DFT results

Pt3Pd3Zn intermetallic [P6_3/m, no. 176] by OFR2 -> DOS within ~0.4 eV of E_F 1.275 states/eV per atom
Cu3Au-type Ni3In by HSE06 -> DOS within ~0.4 eV of E_F 0.316 states/eV per atom, maximum local spin moment 0.563 Bohr magnetons
Sc4PdGa3 intermetallic [Pmm2, no. 25], neutral interstitial C atom, 32-atom cell by GAM -> DOS within ~0.4 eV of E_F 0.787 states/eV per atom
Pd5Au2Ag intermetallic [Pbam, no. 55], Cu dopant on an Ag site, 1 in 4 by EV93 -> DOS within ~0.4 eV of E_F 1.069 states/eV per atom